DFT results

Tl8Al4Si2Te3Se11 in P1, #1 was studied in HSE06, where its calculated smallest direct gap equals 1.95 eV and its calculated band gap with SOC equals 1.58 eV. K12SiTe3F10 in R-3m, #166 was studied in HSE06, where its calculated smallest direct gap equals 3.40 eV, its calculated band gap with SOC equals 3.18 eV, its volumetric mass density equals 2.91 g cm⁻³ and its energy relative to competing phases equals 10 meV atom⁻¹.